Computed values

| compound | symmetry | system | method | remark | result | observed |
|---|---|---|---|---|---|---|
| AuAg2 | P-62m | Li at the Au position (site 1 of 2), 1 in 9 | r2SCAN-L | - | mean density of states in a window of roughly ±0.4 eV centred on EF 0.266 states/eV per atom | - |
| ordered Ti5Ge1.5Si1.5 | P-62m | Ga at the Si position, 1 in 6 | HISS | - | mean density of states in a window of roughly ±0.4 eV centred on EF 0.387 states/eV per atom | - |
| SnO2 | Pnma | (001) surface, 16.9 Å film | HSE | - | calculated minimum direct band gap 3.298 eV | bulk SnO2 (rutile, P42/mnm): band gap = 3.5 eV |
| TiIrCo4 | F-43m | Nb at the Ti position, 12.5% Nb | r²SCAN | doubtful | mean density of states in a window of roughly ±0.4 eV centred on EF 0.974 states/eV per atom; electron spin polarization in an energy window around EF -48.04 %; total magnetization of the cell 56.56 Bohr magnetons; maximum site-projected spin moment 1.912 Bohr magnetons | - |
| BaHfAs2O8 | C2/m | N at the O position (site 2 of 3), 1 in 24 | r²SCAN | - | unit-cell parameter a 8.681 angstrom; unit-cell parameter b 5.571 angstrom; c 7.956 angstrom; average nearest-neighbor distance at the doped site 1.768 angstrom; atomic volume change ΔΩ/Ω0 1.078 % | - |
| zinc telluride | P6422 | Mo at the Zn position, 1 in 12 | GW (G₀W₀@r2SCAN) | - | calculated largest eigenvalue gap in the neighborhood of the Fermi level 0.554 eV; calculated highest occupied to lowest unoccupied eigenvalue gap 0.554 eV | undoped ZnTe (sphalerite, F-43m): band gap = 2.25 eV (at Γ) |
| RbTbS2 | R-3m | - | r2SCANh | - | maximum site-projected spin moment 5.850 Bohr magnetons | - |
| Ti4AlSiN2 | P-6m2 | (11-20) surface, 4.4 Å film | PET-MAD-S 1.6 (machine-learned potential) | - | surface energy σ 2.35 J/m^2 | - |
| Sr2PdCuAs2 | P-6m2 | (11-20) surface, 6.3 Å film | HSE | doubtful | vacuum work function 3.69 eV | - |
| SrSi7P10 | P1 | - | PET-OMat-S+D3(BJ) (machine-learned potential) | - | Hill shear modulus 38.67 GPa; polycrystalline Young's modulus (Hill) 94.66 GPa; Poisson's ratio (Voigt–Reuss–Hill average) 0.224 | - |
| ScFeO3 | Pnma | - | r²SCAN | - | atomic volume 10.3 A^3/atom | - |
| Co5Te6 | R-3 | (10-11) slab, 16.2 Å film | GGA-PBEsol | - | calculated band gap 0.00 eV | - |
| ordered GaSe0.75S0.25 | Pmn21 | neutral Ga vacancy (site 4 of 4), 32-atom cell | r2SCAN+D3(BJ) | doubtful | total magnetization of the cell 0.446 Bohr magnetons; maximum site-projected spin moment 0.051 Bohr magnetons | - |
| ordered Ba2As0.5P0.5 | P4/mmm | (101) slab, 17.6 Å film | GGA-PBEsol | - | surface energy σ 0.39 J/m^2 | - |
| LaSi2TaO8 | I-4 | - | LMBJ | - | calculated largest eigenvalue gap in the neighborhood of the Fermi level 4.378 eV; calculated highest occupied to lowest unoccupied eigenvalue gap 4.378 eV | - |
| Ti2RuAl3 | P63/mmc | (10-10) slab, 13.2 Å film | MACE-MPA-0 (machine-learned potential) | - | surface energy σ 1.58 J/m^2 | - |
| Ti5MnPt6 | Immm | (001) surface, 17.6 Å film | r2SCAN+rVV10 | doubtful | magnetic moment 0.55 Bohr magnetons per atom | - |
| Ba2ScTaO6 | P4/mmm | neutral O self-interstitial, 40-atom cell, from the pure elements | r2SCAN+rVV10 | - | defect formation energy 0.78 eV | - |
| LiScTi2O6 | R3 | Hf at the Ti position (6-fold site), 1 in 8 | GGA-PBEsol | - | substitution energy E_sub -0.92 eV | - |
| ordered MoAs0.5P0.5 | P-6m2 | neutral P vacancy, 36-atom cell | HISS | - | mean density of states in a window of roughly ±0.4 eV centred on EF 0.419 states/eV per atom | - |
| Ti3ZnN | P63/mmc | O at the N position, 1 in 6 | r²SCAN | - | unit-cell parameter a 5.684 angstrom; c 4.871 angstrom; mean dopant–neighbour distance over the 6 closest atoms 2.070 angstrom; atomic volume change ΔΩ/Ω0 -0.063 % | - |
| MgCu2SiS4 | Pmn21 | W substituting for Cu, 1 in 8 | GGA-PBEsol | - | substitution energy E_sub 4.71 eV | - |
| La2AuSi2 | C2/m | - | r²SCAN | - | ρ 7.274 g/cm^3; mean nearest-neighbor separation 2.737 angstrom; unit-cell parameter a 11.34 angstrom; unit-cell parameter b 4.390 angstrom; c 11.06 angstrom; conventional-cell β 118.3 deg | - |
| Sc6SiSe3S2 | C2/m | In at the Sc position (site 2 of 2), 1 in 18 | MACE-MPA-0 (machine-learned potential) | - | substitution energy E_sub 3.16 eV | - |